Computed values

r²SCAN-D4//ωB97X-D3(BJ) gives the gas-phase dissociative electron attachment e⁻ + Mo(allyl)(CO)2 → Mo(CO)2⁻ + allyl (remark: not checked against measurements; a ground state's spin is unsure) a thermochemical threshold energy at 0 K of 1.42 eV. B3LYP-D4/C-PCM predicts that Si–Ge bond oxidation in Si(GeH$_3$)(OH)$_2$-GeH$_3$ (SiGe model cluster) by aqueous HO$_2$⁻ (3 more waters included explicitly, 1 mol dm⁻³ etchant, oxidation proceeds stepwise) (remark: this method missed its lab check; ωB97M-V's barriers for Ge and SiGe are far above those from measured etch rates) has a Gibbs energy rise at 25 °C (between the two points that set ωB97M-V's barrier) of 50.0 kJ/mol. r²SCAN+rVV10 predicts that a 4-layer stack of BN in Ab Ca Ab Ba stacking (site order: bottom to top, uppercase = anion) (remark: not checked against measurements) has a valence band maximum relative to the vacuum above (at 0.95 of the way from Γ to K) of -6.014 eV, a share of the valence band maximum on layer 1 from the bottom of 13 %, a share of the valence band maximum on layer 2 from the bottom of 77 %, a share of the valence band maximum on layer 3 from the bottom of 8 %, a share of the valence band maximum on layer 4 from the bottom of 2 % and a conduction band minimum relative to the vacuum above (at M) of -1.156 eV. scalar-relativistic MP2 gives the He + Ag system (two neutral atoms in free space) (lowest-lying state found, central collision (b = 0), energy in the centre-of-mass frame) (remark: not checked against measurements) a distance of closest approach (at 1000 eV) of 0.2754 Å and a distance of closest approach (at 3000 eV) of 0.1552 Å.